Computed values

When the post-reaction complex of the gas-phase protolysis WCl<sub>4</sub>F + HF → WCl<sub>3</sub>F<sub>2</sub> + HCl (spin-1/2 state) is calculated with ωB97X-D3(BJ), the W-Cl distance (bond that the reaction breaks) is 2.68 Å, the W-Cl Mayer bond order (bond that the reaction breaks) is 0.35, the H-F distance (bond that the reaction breaks) is 3.26 Å, the H-F Mayer bond order (bond that the reaction breaks) is 0.00, the W-F distance (bond that the reaction forms) is 1.83 Å and the W-F Mayer bond order (bond that the reaction forms) is 1.09.